Calculated properties

compound	symmetry	theory	formation enthalpy [eV/atom]
CrFeMnCoN4	Pmma	r2SCAN meta-GGA	-0.34